Simulation summary

Q: What does r²SCAN give for Y₂Pd₁₂BiSb (yttrium palladium bismuth antimonide) (space group I4/mmm)?
A: The average DOS within approximately ±0.4 eV of the Fermi level is 0.423 states/eV per atom.

Q: What does HSE06 give for Ru2CuAl6 (space group C2/c)?
A: The average DOS within approximately ±0.4 eV of the Fermi level is 0.382 states/eV per atom.

Task: estimate the LDA result for MoCo₂Al intermetallic (space group Fm-3m) (90° spiral magnetic order).
Answer: average DOS within approximately ±0.4 eV of the Fermi level 1.248 states/eV per atom and maximum local spin moment 0.656 μ_B

Task: estimate the PBEsol result for MoAsP (space group Pca21) (-1% biaxial strain in the (001) plane).
Answer: average DOS within approximately ±0.4 eV of the Fermi level 0.236 states/eV per atom, strain energy Es 3.283 meV per atom and mean in-plane normal stress in the tension-positive convention -3.465 GPa

Task: estimate the PBEsol result for Fe5CoRh2 (space group P42/mmc).
Answer: average DOS within approximately ±0.4 eV of the Fermi level 0.810 states/eV per atom, spin polarization near the Fermi level -42.15 %, GH 98.38 GPa, Young's modulus E in the Hill approximation 256.4 GPa, maximum zone-centre vibrational frequency of the computational cell 308.2 cm-1 and maximum local spin moment 2.936 μ_B

Q: What does LDA give for FeNi₉Pd₂ intermetallic (space group P4/mmm)?
A: The average DOS within approximately ±0.4 eV of the Fermi level is 1.286 states/eV per atom, the spin polarization near the Fermi level is -59.42 % and the maximum local spin moment is 2.787 μ_B.

Task: estimate the PBEsol result for Y2ScZn6Al6 (space group Fmmm).
Answer: average DOS within approximately ±0.4 eV of the Fermi level 0.285 states/eV per atom, GH 54.55 GPa, Young's modulus E in the Hill approximation 136.1 GPa, ν_VRH 0.247, polycrystalline longitudinal sound velocity 5.754 km s⁻¹ and vt (polycrystal) 3.333 km s⁻¹

Q: What does r²SCAN give for PdSn₃ intermetallic (space group Cmce)?
A: The average DOS within approximately ±0.4 eV of the Fermi level is 0.352 states/eV per atom.

Task: estimate the HSEsol result for AgIn₅ intermetallic (space group I4/mcm) (remark: doubtful).
Answer: average DOS within approximately ±0.4 eV of the Fermi level 0.309 states/eV per atom

Task: estimate the r²SCAN result for NbMo₂O₆ (niobium molybdenum oxide) (space group P4₂/mnm) ((100) in-plane biaxial strain of +3%).
Answer: average DOS within approximately ±0.4 eV of the Fermi level 0.348 states/eV per atom and mean in-plane normal stress in the tension-positive convention 8.623 GPa

Task: estimate the HSE06 result for Mg₃HfCo₈ intermetallic (space group P3m1).
Answer: average DOS within approximately ±0.4 eV of the Fermi level 0.318 states/eV per atom, spin polarization near the Fermi level -4.81 % and maximum local spin moment 2.101 μ_B

Task: estimate the SG4 result for CuNbMo₁₄ intermetallic (space group Cmmm).
Answer: average DOS within approximately ±0.4 eV of the Fermi level 0.681 states/eV per atom